| Crystal | Symmetry | System | Theory | Result |
|---|---|---|---|---|
| NdHI<sub>2</sub> | #160 | on the lattice of LaHI2 | mTASK | magnetic moment per atom 0.75 Bohr magnetons per atom |
| NbPtAg<sub>3</sub>Pd | #6 | Amm2 order | hybrid DFT (HSE06) | calculated VBM–CBM gap 0.00 eV |
| Zr<sub>2</sub>NbSi<sub>2</sub> | #127 | -3.6% uniaxial strain along [110] | DFT (r2SCAN) | average Poisson strain 1.025 % |
| Co6HfZrTiSi6 | Fmm2 | - | hybrid DFT (HSE06) | ΔE<sub>f</sub> -0.58 eV per atom |